Calculated properties

* CaZn6Ge2 [P4/mmm]: r2SCAN meta-GGA L* value 82, CIELAB a* 2, CIELAB b* (+ yellow, − blue) -6, C*ab 6
* ZrNbCo [Fddd]: r2SCAN meta-GGA L* value 81, CIELAB a* 0.00, CIELAB b* (+ yellow, − blue) 2, C*ab 2